Simulation summary

compound & space group & case & measured & functional & result \\
\hline
cubic LaAlO3 & Pm-3m & -2% biaxial strain in the (111) plane & unstrained LaAlO3 (perovskite, R-3c): band gap 5.6 eV & GW (G0W0 from PBEsol) & calculated band gap 4.9 eV \\
Cd3GaC & Pm-3m & - & - & GGA-PBEsol & formation energy 0.8 eV per atom \\